Simulation summary

compound & functional & remark & result \\
\hline
film of Li(110) on MnP-type NiSi(111) & r2SCAN+rVV10 & this method failed its lab check & work of separation (WoS) 2.32 J m⁻²; work of adhesion (lesser of the work of separation and twice the metal surface energy) 1.10 J m⁻²; wetting angle θ 0 ° \\
rhombohedral BiFeO₃(112̄0)/tetragonal AlInP₂(112) [zincblende (110)] & r2SCAN+rVV10 with HSE06 band edges & - & valence band step from AlInP₂ to BiFeO₃ -1.44 eV; conduction band step from AlInP₂ to BiFeO₃ -0.24 eV \\
bcc W(110)/hexagonal WS₂(0001) stack & r2SCAN+rVV10 & this method failed a lab check: work of separation & work of interfacial separation 1.34 J m⁻² \\
SiC(110) [F4̄3m]/tetragonal CuGaS₂(110) & r2SCAN+rVV10 with HSE06 band edges & - & valence band step from CuGaS₂ to SiC -0.37 eV; conduction band step from CuGaS₂ to SiC -0.33 eV \\
cubic LiBr(110)/orthorhombic Ca₃VN₃(001) stack & r2SCAN+rVV10 & - & work of interfacial separation 0.69 J m⁻²; shortest nearest-neighbour distance across the interface 2.01 Å; potential step due to the interface dipole 0.37 eV \\
cubic PrN(100)/cubic GeTe(100) & r2SCAN+rVV10 with HSE06 band edges & 4f levels left out & valence band step from GeTe to PrN -0.96 eV; conduction band step from GeTe to PrN -0.82 eV \\
β-Al0.25In0.25Ga1.5O3/β-Al0.75Ga1.25O3 on β-Al0.75Ga1.25O3(010) & a dielectric-dependent hybrid + spin-orbit coupling & - & conduction band step from β-Al₀.₂₅In₀.₂₅Ga₁.₅O₃ to β-Al₀.₇₅Ga₁.₂₅O₃ 0.848 eV; calculated band gap of β-Al₀.₂₅In₀.₂₅Ga₁.₅O₃ 5.085 eV; calculated band gap of β-Al₀.₇₅Ga₁.₂₅O₃ 5.973 eV \\
junction between InAs₀.₆₂₅P₀.₃₇₅ and GaSb, strained to GaSb (001) & HSE06 + spin-orbit coupling & - & conduction band step from InAs₀.₆₂₅P₀.₃₇₅ to GaSb 0.702 eV; valence band step from GaSb to InAs₀.₆₂₅P₀.₃₇₅ -0.630 eV; calculated band gap of InAs₀.₆₂₅P₀.₃₇₅ 0.517 eV; calculated band gap of GaSb 0.589 eV \\
hexagonal C(0001)/zircon-type HfSiO₄(100) stack & r2SCAN+rVV10 & - & shortest nearest-neighbour distance across the interface 2.95 Å; potential step due to the interface dipole -0.20 eV \\
tetragonal AgAlS₂(101)/chalcopyrite MgGeP₂(101), coincidence cell 2 & r2SCAN+rVV10 & this method missed its lab check & valence band step from MgGeP₂ to AgAlS₂ -0.19 eV; conduction band step from MgGeP₂ to AgAlS₂ 0.65 eV \\
Zr₅Si₃ in contact with Si(110), with B segregated at the interface & r²SCAN & - & interfacial energy σ 0.75 J m⁻² \\
Nb₃Rh in contact with α-Ga₂O₃(112̄0) & r²SCAN & - & interfacial energy σ -2.48 J m⁻² \\
TiSi2 on Si(111), with segregated F & r2SCAN with HSE06 band edges & this method failed its lab check & n-type SBH 0.36 eV; p-type SBH 0.76 eV \\
I4/mmm SrGa4(112) on I-43m Li3NbO4(110) & r2SCAN+rVV10 & - & shortest nearest-neighbour distance across the interface 2.04 Å; potential step due to the interface dipole 1.00 eV \\
1L-SnS₂ on a Co(0001) electrode & r2SCAN+rVV10 & the sheet didn't stay whole & unrelaxed W_sep 3.328 J m⁻²; monolayer–substrate separation 1.787 Å; work function Φ of the contact 5.149 eV; shift of the vacuum level caused by the 2D overlayer 0.088 eV \\
V₃B₂ in contact with β-Ga₂O₃(010) & r²SCAN & - & interfacial energy σ 2.11 J m⁻² \\
cubic LuMg(110)/orthorhombic Pt₃Ge₂(100) stack & r2SCAN+rVV10 & - & work of interfacial separation 3.81 J m⁻²; shortest nearest-neighbour distance across the interface 2.62 Å; ΔΦ (LuMg relative to Pt₃Ge₂) -1.16 eV \\
orthorhombic SrRuO₃(010)/cubic Fe(100) stack & r2SCAN+rVV10 & - & work of interfacial separation 4.42 J m⁻²; shortest nearest-neighbour distance across the interface 1.86 Å; ΔΦ (SrRuO₃ relative to Fe) 1.13 eV \\
F-43m AlAs(100) on I-42d ZnSiAs2(100), fit 4 & HSE06 & not checked against measurements & valence band step from ZnSiAs₂ to AlAs -0.35 eV; conduction band step from ZnSiAs₂ to AlAs -0.06 eV \\
hexagonal SrAg₅(101̄0) contact on monoclinic ZrO₂(110) & r2SCAN+rVV10 with HSE06 band edges & this method failed a lab check: a barrier's change between two metals on one substrate & n-type SBH 1.02 eV; p-type SBH 4.18 eV \\
junction between Zn₀.₀₆₂₅Cd₀.₉₃₇₅S₀.₁₂₅Se₀.₅₆₂₅Te₀.₃₁₂₅ and Zn₀.₆₂₅Mg₀.₃₇₅Se₀.₃₇₅Te₀.₆₂₅, strained to GaSb (110) & HSE06 + spin-orbit coupling & - & conduction band step from Zn₀.₀₆₂₅Cd₀.₉₃₇₅S₀.₁₂₅Se₀.₅₆₂₅Te₀.₃₁₂₅ to Zn₀.₆₂₅Mg₀.₃₇₅Se₀.₃₇₅Te₀.₆₂₅ 0.810 eV; valence band step from Zn₀.₆₂₅Mg₀.₃₇₅Se₀.₃₇₅Te₀.₆₂₅ to Zn₀.₀₆₂₅Cd₀.₉₃₇₅S₀.₁₂₅Se₀.₅₆₂₅Te₀.₃₁₂₅ 0.081 eV; calculated band gap of Zn₀.₀₆₂₅Cd₀.₉₃₇₅S₀.₁₂₅Se₀.₅₆₂₅Te₀.₃₁₂₅ 1.146 eV; calculated band gap of Zn₀.₆₂₅Mg₀.₃₇₅Se₀.₃₇₅Te₀.₆₂₅ 2.037 eV \\
orthorhombic Mg₂SiO₄(101)/defect chalcopyrite ZnIn₂Se₄(100) stack & r2SCAN+rVV10 & - & work of interfacial separation 0.63 J m⁻²; shortest nearest-neighbour distance across the interface 2.14 Å; potential step due to the interface dipole -1.95 eV \\
PtAl₂ in contact with H-terminated diamond(111) & r2SCAN with HSE06 band edges & this method failed its lab check & n-type SBH 4.70 eV; p-type SBH 0.59 eV \\
junction between Ge and In₀.₃₁₂₅Ga₀.₆₈₇₅P, strained to Ge (110) & HSE06 + spin-orbit coupling & this method failed a lab check: barrier for electrons & conduction band step from Ge to In₀.₃₁₂₅Ga₀.₆₈₇₅P 0.244 eV \\